Formula	Symmetry	System	Theory	Work function Φ [eV]
Ba2Ni2SnP	Cmc21	(100) surface	r2SCAN	1.29
Ni₅GaTe₂	#139	(001) slab	r2SCAN	4.37
trinickel boride	#62	(201) slab, no spin	r2SCAN	5.05
Hf₃Ti₃C₂N₃	#11	(101̄) slab	r2SCAN	3.13
Pt2Ge	P-3	(11-21) surface	r2SCAN	5.03
Ba₃Zr₂O₆	#139	(103) slab	r2SCAN	2.17
Ti₂TaO₂N	#152	(202̄1) slab	r2SCAN	3.80
NiGaSn	#64	(311) slab, no spin	r2SCAN	4.45
TbMoSi	P4/nmm	(001) surface	r2SCAN	2.86
TbYB₄	#191	(112̄3) slab	r2SCAN+rVV10	3.01
NiHf₆Te₈	#148	(101̄1) slab, no spin	r2SCAN	4.20
MgNiGa₂	#63	(130) slab, no spin	r2SCAN+rVV10	4.17
TiAgAl	#10	(001) slab	r2SCAN	4.16
CaRu₂B₂	#70	(111) slab	r2SCAN	3.08
Li₂PdAl	#131	(112) slab	r2SCAN	3.77
La₃InTe₂	#71	(010) slab	r2SCAN+rVV10	3.32
RaNb2O3	I4/mmm	(001) surface	r2SCAN	1.09
IrPd₈Au₃Sb₁₂	#162	(21̄1̄2) slab	r2SCAN	4.66
Lu₂NiGe₆	#12	(221) slab, no spin	r2SCAN+rVV10	4.22
Fe3Pt	Pm-3n	(110) surface	r2SCAN	3.82
BaSn2Bi	R-3m	(10-14) surface	r2SCAN+rVV10	3.85
Ca₃Mg₂As₃	#193	(0001) slab	r2SCAN+rVV10	2.77
Ti₂Mo₂N₅	#12	(301̄) slab	r2SCAN	3.71
AcPd₂As₂	#139	(102) slab	r2SCAN	4.05